First-principles data

Calculations on Y<sub>3</sub>IrPt<sub>2</sub>Sn<sub>3</sub> intermetallic (space group P-62m) with r2SCAN yield a CIE 1976 lightness of 74, a CIELAB a* of 1, a b* coordinate in CIELAB colour space of 3 and a chroma C* of 3.

Calculations on MgTi4InC2 (space group P-6m2) with r2SCAN yield a CIE 1976 lightness of 75, a CIELAB a* of -4, a b* coordinate in CIELAB colour space of 8 and a chroma C* of 9.

Calculations on Hf3Ni4P4 (space group Immm) with r2SCAN yield a CIE 1976 lightness of 74, a CIELAB a* of -1, a b* coordinate in CIELAB colour space of 3 and a chroma C* of 3.

With r2SCAN, we obtain for zirconium copper germanide (Zr<sub>5</sub>CuGe<sub>3</sub>) (space group P6<sub>3</sub>/mcm) a CIE 1976 lightness of 75, a CIELAB a* of -1, a b* coordinate in CIELAB colour space of 2 and a chroma C* of 3.

Calculations on Ta<sub>4</sub>WRh intermetallic (space group P4/mmm) with r2SCAN yield a CIE 1976 lightness of 82, a CIELAB a* of 1, a b* coordinate in CIELAB colour space of 6 and a chroma C* of 6.

Calculations on La2IrAgC (space group P4/mmm) with r2SCAN yield a CIE 1976 lightness of 75, a CIELAB a* of 4, a b* coordinate in CIELAB colour space of 0.00 and a chroma C* of 4.

Calculations on FeNi<sub>4</sub>Ir intermetallic (space group Cmmm) with r2SCAN yield a CIE 1976 lightness of 85, a CIELAB a* of 0.00, a b* coordinate in CIELAB colour space of 2 and a chroma C* of 2.

With r2SCAN+rVV10, we obtain for BaCaNi<sub>3</sub> intermetallic (space group P3m1) a CIE 1976 lightness of 76, a CIELAB a* of 2, a b* coordinate in CIELAB colour space of 1 and a chroma C* of 2.

With r2SCAN, we obtain for TiCu<sub>2</sub>Ga<sub>3</sub> intermetallic (space group Cmmm) a CIE 1976 lightness of 77, a CIELAB a* of 1, a b* coordinate in CIELAB colour space of -2 and a chroma C* of 3.

With r2SCAN, we obtain for SrCa2GeO (space group P4/mmm) a CIE 1976 lightness of 65, a CIELAB a* of 1, a b* coordinate in CIELAB colour space of -2 and a chroma C* of 2.

With r2SCAN, we obtain for BaCoRuAs2 (space group I-4m2) a CIE 1976 lightness of 71, a CIELAB a* of 2, a b* coordinate in CIELAB colour space of 6 and a chroma C* of 7.

With r2SCAN+rVV10, we obtain for Sc5Sb4Te (space group I4/m) a CIE 1976 lightness of 71, a CIELAB a* of -1, a b* coordinate in CIELAB colour space of 0.00 and a chroma C* of 1.

Calculations on La4Ag2GaAl (space group R-3m) with r2SCAN yield a CIE 1976 lightness of 80, a CIELAB a* of -4, a b* coordinate in CIELAB colour space of 1 and a chroma C* of 4.

Calculations on ScHfPd<sub>2</sub>Al<sub>4</sub> intermetallic (space group Amm2) with r2SCAN yield a CIE 1976 lightness of 78, a CIELAB a* of 0.00, a b* coordinate in CIELAB colour space of 4 and a chroma C* of 4.

With r2SCAN, we obtain for tantalum tungsten boride (TaW<sub>3</sub>B<sub>4</sub>) (space group Pmm2) a CIE 1976 lightness of 78, a CIELAB a* of 3, a b* coordinate in CIELAB colour space of 2 and a chroma C* of 3.

Calculations on Zr<sub>2</sub>Co<sub>2</sub>Ga intermetallic (space group Immm) with r2SCAN yield a CIE 1976 lightness of 77, a CIELAB a* of 2, a b* coordinate in CIELAB colour space of 0.00 and a chroma C* of 2.